Calculated properties

Q: What does r²SCAN give for TiHfAg2O5 (P-1)?
A: The mass density is 7.18 g/cm^3, the signed distance to the hull of all other phases (positive above) is 24 meV atom⁻¹ and the E_coh is 5.84 eV atom⁻¹.

Task: estimate the r²SCAN result for CaCo2O4 (P4122).
Answer: mass density 5.07 g/cm^3, signed distance to the hull of all other phases (positive above) 125 meV atom⁻¹ and E_coh 5.06 eV atom⁻¹

Q: What does r2SCAN+rVV10 give for BiOS (P1)?
A: The mass density is 7.26 g/cm^3, the signed distance to the hull of all other phases (positive above) is 34 meV atom⁻¹ and the E_coh is 3.79 eV atom⁻¹.

Q: What does r2SCAN+rVV10 give for ThZrSe2S2 (P2/m)?
A: The mass density is 5.38 g/cm^3, the signed distance to the hull of all other phases (positive above) is 148 meV atom⁻¹ and the E_coh is 5.77 eV atom⁻¹.

Q: What does PBEsol give for Hf4PtN3 (P63/mmc)?
A: The mass density is 15.02 g/cm^3, the signed distance to the hull of all other phases (positive above) is 112 meV atom⁻¹ and the DOS at the Fermi level is 0.32 per eV per atom.

Task: estimate the r²SCAN result for ZrScSrN3 (I4mm).
Answer: mass density 4.77 g/cm^3 and E_coh 6.02 eV atom⁻¹

Q: What does r²SCAN give for MnMo (Pm-3m)?
A: The mass density is 8.82 g/cm^3, the signed distance to the hull of all other phases (positive above) is 226 meV atom⁻¹, the E_coh is 4.20 eV atom⁻¹ and the DOS at the Fermi level is 1.09 per eV per atom.

Q: What does r2SCAN+U give for V2Sr2O5 (Ama2)?
A: The mass density is 4.82 g/cm^3 and the signed distance to the hull of all other phases (positive above) is 28 meV atom⁻¹.

Q: What does r2SCAN+U give for CrSc2ZnO6 (P1)?
A: The mass density is 4.57 g/cm^3 and the signed distance to the hull of all other phases (positive above) is 70 meV atom⁻¹.

Q: What does r2SCAN+rVV10 give for Nb3MnS6 (P3m1)?
A: The mass density is 4.83 g/cm^3, the signed distance to the hull of all other phases (positive above) is 143 meV atom⁻¹, the E_coh is 5.42 eV atom⁻¹ and the DOS at the Fermi level is 0.29 per eV per atom.
In experiments on Nb3MnS6 (P6322), the density is 4.78 g/cm³ (X-ray).

Task: estimate the r2SCAN+U result for Mn2MoO6 (P2/c).
Answer: mass density 4.86 g/cm^3 and signed distance to the hull of all other phases (positive above) 23 meV atom⁻¹

Q: What does r²SCAN give for Y2AgCuO4 (I4/mmm)?
A: The mass density is 6.09 g/cm^3, the signed distance to the hull of all other phases (positive above) is 359 meV atom⁻¹ and the E_coh is 5.55 eV atom⁻¹.

Q: What does r²SCAN give for W2Re10C7 (P63/mmc)?
A: The mass density is 17.92 g/cm^3, the signed distance to the hull of all other phases (positive above) is 9 meV atom⁻¹, the E_coh is 7.71 eV atom⁻¹ and the DOS at the Fermi level is 0.21 per eV per atom.

Task: estimate the r²SCAN result for Li3Te2 (C2).
Answer: mass density 3.73 g/cm^3, signed distance to the hull of all other phases (positive above) 20 meV atom⁻¹ and E_coh 2.91 eV atom⁻¹

Q: What does r²SCAN give for high-pressure clinoenstatite (MgSiO3) (C2/c)?
A: The mass density is 3.30 g/cm^3, the signed distance to the hull of all other phases (positive above) is 9 meV atom⁻¹ and the E_coh is 6.04 eV atom⁻¹.
In the lab, MgSiO3 (phase not stated) shows a density of 3.18 g/cm³.

Task: estimate the r²SCAN result for Fe3WP2 (P21/m).
Answer: mass density 9.81 g/cm^3, E_coh 5.06 eV atom⁻¹ and DOS at the Fermi level 0.431 per eV per atom

Q: What does r²SCAN give for NbLa2Ba2As5 (Pmc21)?
A: The mass density is 5.48 g/cm^3, the signed distance to the hull of all other phases (positive above) is 28 meV atom⁻¹ and the E_coh is 4.66 eV atom⁻¹.

Q: What does r2SCAN+rVV10 give for Mn3C6N8S3 (P-6)?
A: The mass density is 2.56 g/cm^3, the signed distance to the hull of all other phases (positive above) is 327 meV atom⁻¹ and the E_coh is 5.23 eV atom⁻¹.

Task: estimate the r²SCAN result for MoZn3O6 (Pban).
Answer: mass density 5.32 g/cm^3, signed distance to the hull of all other phases (positive above) 114 meV atom⁻¹ and E_coh 4.44 eV atom⁻¹

Task: estimate the r2SCAN+rVV10 result for Mg5As2Te2 (P-3m1).
Answer: mass density 3.73 g/cm^3, signed distance to the hull of all other phases (positive above) 77 meV atom⁻¹ and E_coh 3.06 eV atom⁻¹

Task: estimate the r2SCAN+rVV10 result for CrGaGeS5 (P-1).
Answer: mass density 3.32 g/cm^3, signed distance to the hull of all other phases (positive above) 15 meV atom⁻¹ and E_coh 4.01 eV atom⁻¹

Q: What does r²SCAN give for InCo6N3 (Pmm2)?
A: The mass density is 5.64 g/cm^3, the signed distance to the hull of all other phases (positive above) is 118 meV atom⁻¹, the E_coh is 4.42 eV atom⁻¹ and the DOS at the Fermi level is 0.48 per eV per atom.

Task: estimate the r²SCAN result for Nb4B (P42/mnm).
Answer: mass density 8.17 g/cm^3, signed distance to the hull of all other phases (positive above) 55 meV atom⁻¹, E_coh 6.69 eV atom⁻¹ and DOS at the Fermi level 0.82 per eV per atom

Q: What does r²SCAN give for VAs (Cmcm)?
A: The mass density is 6.39 g/cm^3, the signed distance to the hull of all other phases (positive above) is -101 meV atom⁻¹, the E_coh is 4.43 eV atom⁻¹ and the DOS at the Fermi level is 0.29 per eV per atom.
Experiment gives VAs (Pnma) a density of 6.28 g/cm³.

Q: What does r2SCAN+U give for Nb2VO5 (P-1)?
A: The mass density is 5.48 g/cm^3 and the signed distance to the hull of all other phases (positive above) is 81 meV atom⁻¹.

Q: What does r²SCAN give for IrLuB4 (Pbam)?
A: The mass density is 11.43 g/cm^3, the signed distance to the hull of all other phases (positive above) is -37 meV atom⁻¹, the E_coh is 6.68 eV atom⁻¹ and the DOS at the Fermi level is 0.18 per eV per atom.

Task: estimate the r²SCAN result for Au3YO3 (P21/m).
Answer: mass density 11.67 g/cm^3, signed distance to the hull of all other phases (positive above) 84 meV atom⁻¹, E_coh 4.68 eV atom⁻¹ and DOS at the Fermi level 0.11 per eV per atom

Task: estimate the r²SCAN result for α-TiO (C2/m).
Answer: mass density 4.95 g/cm^3, E_coh 6.51 eV atom⁻¹ and DOS at the Fermi level 0.118 per eV per atom
As measured, it has a density of 4.93 g/cm³ (α, monoclinic, theoretical density). As measured, TiO (phase not stated) has a cohesive energy of 6.44 eV per atom.

Q: What does r²SCAN give for Cr6C (Cmcm)?
A: The mass density is 7.35 g/cm^3 and the E_coh is 3.86 eV atom⁻¹.

Q: What does r²SCAN give for InFe3O6 (Pc)?
A: The mass density is 5.89 g/cm^3, the signed distance to the hull of all other phases (positive above) is 41 meV atom⁻¹ and the E_coh is 5.03 eV atom⁻¹.

Task: estimate the r2SCAN+rVV10 result for Mn2Zn5Ba2As2Te4Se2 (P-4m2).
Answer: mass density 5.69 g/cm^3, signed distance to the hull of all other phases (positive above) 43 meV atom⁻¹ and E_coh 3.32 eV atom⁻¹

Q: What does r²SCAN give for Al6Au2Rh (I4/mmm)?
A: The mass density is 6.91 g/cm^3, the signed distance to the hull of all other phases (positive above) is 51 meV atom⁻¹, the E_coh is 4.32 eV atom⁻¹ and the DOS at the Fermi level is 0.35 per eV per atom.